DFT results

r2SCAN meta-GGA run on VSn (space group I4/mmm), (110) surface, 9.0 Å film finished: average DOS within approximately ±0.2 eV of the Fermi level = 0.954 states/eV per atom
HSE06 hybrid DFT run on AgAu5 (space group #189), (10-10) slab, 8.6 Å slab finished: average DOS within approximately ±0.2 eV of the Fermi level = 0.212 states/eV per atom
r2SCAN meta-GGA run on Os2PuSi2 (space group #139), (100) slab, 4.1 Å slab (remark: doubtful) finished: average DOS within approximately ±0.2 eV of the Fermi level = 0.778 states/eV per atom, spin polarisation of the electronic states near the Fermi level = 27.64 %
r²SCAN+SOC run on WSi2C3 (space group Imm2), (100) surface, 9.1 Å film finished: average DOS within approximately ±0.2 eV of the Fermi level = 0.268 states/eV per atom
HISS run on Sc2ZrGa2, (101) film, about 12 Å thick (on the ordered crystal's own axes), with In for the outermost Ga finished: average DOS within approximately ±0.2 eV of the Fermi level = 0.668 states/eV per atom
HSE06 hybrid DFT run on ZnRh2Y2 (space group #15), (100) slab, 19.1 Å slab finished: average DOS within approximately ±0.2 eV of the Fermi level = 0.427 states/eV per atom
HSE06 hybrid DFT run on Pt4Ni4Ga, (100) film, about 8 Å thick (on the ordered crystal's own axes) finished: average DOS within approximately ±0.2 eV of the Fermi level = 0.310 states/eV per atom, spin polarisation of the electronic states near the Fermi level = -3.97 %, largest single-site spin moment (m_max) = 1.240 Bohr magnetons
HISS run on Ga2Mg (space group #194) finished: average DOS within approximately ±0.2 eV of the Fermi level = 0.198 states/eV per atom